Simulation summary

amorphous gallium zinc oxide with an atomic Ga:Zn ratio of 1:5, H on metal at an O vacancy holding one H (charge +1)
functional: LAK on r2SCAN geometries
remark: such values missed their lab check, which had only other elements; a learned potential made the glass; some sites include a lasting rearrangement of the glass
mean magnitude of the nuclear quadrupole coupling constant C_Q of ²H over the 4 sites bonded to 3 Zn: 0.045 MHz